Calculations on I1 Sb1 Sr2 (R-3m) with r2SCAN meta-GGA yield a formation energy per atom of -1.58 eV atom⁻¹.
Calculations on yellow-phase rubidium lead iodide with r2SCAN meta-GGA yield a formation energy per atom of -1.17 eV atom⁻¹.
With r²SCAN+rVV10, we obtain for Na2GeS3 (Cc) a formation energy per atom of -0.95 eV atom⁻¹.
With r²SCAN+rVV10, we obtain for Cs2 F6 Pb1 (Fm-3m) a formation energy per atom of -2.67 eV atom⁻¹.
With r2SCAN meta-GGA, we obtain for LiCo2F6 (P42/mnm) a formation energy per atom of -2.46 eV atom⁻¹.
Calculations on Cr1 F6 Ra2 (I4/mmm) with r²SCAN+U yield a formation energy per atom of -3.63 eV atom⁻¹.
Calculations on Ni2MnF8 (P-1) with r²SCAN+rVV10 yield a formation energy per atom of -2.40 eV atom⁻¹.
Calculations on germanium nitride (P-3m1) with r2SCAN meta-GGA yield a formation energy per atom of -0.08 eV atom⁻¹. When Ge3N4 (phase not stated) is measured, the formation enthalpy is -63 kJ/mol.